Computed values

1. As1 Pd6 S1 (001) (Pmc2₁, #26): r2SCAN r2SCAN molecular adsorption energy of H₂ -0.44 eV
2. Ca2 O5 Y2 (P6₃mc, #186): r²SCAN+rVV10 formation energy -3.52 eV per atom
3. Be1 Se7 Te1 Zn7 (P3m1, #156): HSE06 calculated min. direct gap 1.48 eV, calculated band-gap energy (incl. SOC) 1.17 eV
4. Ti4TaO2 (P63/mmc): r2SCAN V/N 13.1 Å3/atom
5. Al1 Co1 Si1 (100) (Pnma, #62), no spin: r2SCAN WF 4.60 eV
6. Hg1 P3 Si21 Zn3 (C2/m, #12): r²SCAN+rVV10 D_calc 3.04 g/cm3, cohesion energy 4.23 eV per atom
7. Cr1 Mo1 O4 (P4̄2₁m, #113): r²SCAN+U calculated E_g 1.05 eV
8. Co1 Hf2 Re1 (331) (Fm3̄m, #225): r2SCAN WF 4.07 eV
9. Cu1 Li1 O2 (Cmcm, #63): r²SCAN+U formation energy -1.24 eV per atom
10. Au3 Cu1 Pa2 (Pmm2, #25), neutral copper vacancy defect, Cu-rich: r2SCAN formation energy 0.58 eV
11. Fe14 Ga4 Ir1 Ru4 Te4 (P4/mmm, #123): r2SCAN formation energy 0.00 eV per atom
12. Cu3 Li1 Pt5 (P3̄m1, #164): PBEsol shear modulus 85 GPa, modulus of elasticity 226 GPa